First-principles data

trigonal Fe<sub>7</sub>GaAl<sub>4</sub> intermetallic (P-3m1), (10-10) slab, 3.5 Å thin film by PET-OMat-S (machine-learned potential) → surface energy σ 2.13 J/m²
wolframite-type gallium orthotantalate, (001) slab, 12.4 Å thin film by SCAN+rVV10 (remark: doubtful: it includes the strain energy of another functional's geometry) → surface energy σ 1.79 J/m²
cubic CoCuAl<sub>2</sub> intermetallic (Fm-3m), (110) slab, 4.1 Å thin film by r2SCAN → surface energy σ 1.66 J/m²
cubic titanium gallium oxide Ti<sub>6</sub>Ga<sub>2</sub>O (Fm-3m), (111) slab, 4.6 Å thin film by HISS (remark: doubtful: it includes the strain energy of another functional's geometry) → surface energy σ 2.50 J/m²
tetragonal Pt<sub>8</sub>Ni intermetallic (I4/mmm), (001) slab, 7.7 Å thin film by PET-OMat-S (machine-learned potential) → surface energy σ 1.93 J/m²
trigonal sodium thorium phosphide Na<sub>2</sub>ThP<sub>2</sub> (P-3m1), (11-20) slab, 10.9 Å thin film by PBEsol → surface energy σ 0.90 J/m²
tetragonal RhCo<sub>2</sub>Ni<sub>2</sub>Al<sub>5</sub> intermetallic (P4/mmm), (101) slab, 5.6 Å thin film by PET-OMat-S (machine-learned potential) → surface energy σ 2.33 J/m²
tetragonal CaCu<sub>4</sub>Zn<sub>2</sub> intermetallic (I4/mmm), (101) slab, 7.8 Å thin film by HSE12s (remark: doubtful: it includes the strain energy of another functional's geometry) → surface energy σ 1.20 J/m²